Calculated properties

AlN (space group P6₃mc), ordered alloy with Sn substituting for 1 of 8 Al atoms, wurtzite, charge-neutral Al₇SnN₈ supercell, space group P3m1, (101̄0)[1̄21̄0] shear, other stress components relaxed by r²SCAN (remark: run without spin, though a magnetic state lies lower at the highest stress) => shear-induced dilatation at 1.4% shear strain -0.2 %, shear-induced dilatation at 2.4% shear strain -0.2 %, shear-induced dilatation at 3.5% shear strain -0.3 %, shear-induced dilatation at 7% shear strain -0.4 %, shear-induced dilatation at 10.5% shear strain -0.6 %, shear-induced dilatation at 14% shear strain -0.8 %
GaAs (space group F4̄3m), ordered alloy with B substituting for 1 of 8 Ga atoms, F4̄3m Ga₇BAs₈ cell, zero net charge, (111)[112̄] shear deformation with all other strains free to relax by r²SCAN => shear-induced dilatation at 21% shear strain -0.7 %, shear-induced dilatation at 24.5% shear strain -1.1 %, shear-induced dilatation at 28% shear strain -1.6 %, shear-induced dilatation at 31.5% shear strain -2.2 %, shear-induced dilatation at 35% shear strain -2.9 %, shear-induced dilatation at 38.5% shear strain -3.6 %
Si (space group Fd3̄m), ordered alloy with B substituting for 1 of 32 Si atoms, cell formula Si₃₁B, SG I4̄3m, charge 0, tensile axis [111], other σ_ij = 0 by r²SCAN => ΔV/V_0 at 1% tensile strain 0.6 %, ΔV/V_0 at 2.5% tensile strain 1.5 %, ΔV/V_0 at 5% tensile strain 3.2 %, ΔV/V_0 at 7.5% tensile strain 5.0 %, ΔV/V_0 at 10% tensile strain 6.9 %, ΔV/V_0 at 12.5% tensile strain 8.9 %